heavily As-doped 4H-SiC (P6_3mc) with 2.08% substitution on the Si sublattice (1.0×10²¹ cm⁻³), periodic array of neutral dopants, site beside 4 C (quasi-cubic), at the undoped r2SCAN lattice, site symmetry 3m, no spin-orbit coupling by LAK on r²SCAN geometries (remark: not checked against measurements; another form is close in energy, and other methods may prefer it) -> root-mean-square matrix element for electron scattering by dopants, multiplied by the cell volume, at wavevector transfer 1.18 Å⁻¹ and 0.00 eV from the band edge 20 eV Å³
In2O3 in the Ia-3 structure with 1.56% substitution of In by Ga (4.8×10²⁰ cm⁻³), periodic array of neutral dopants, site beside 6 O, at the undoped r2SCAN lattice, site symmetry -3, no spin-orbit coupling by LAK on r²SCAN geometries (remark: not checked against measurements; another form is close in energy, and other methods may prefer it) -> root-mean-square matrix element for electron scattering by dopants, multiplied by the cell volume, at wavevector transfer 0.54 Å⁻¹ and 0.99 eV from the band edge 11 eV Å³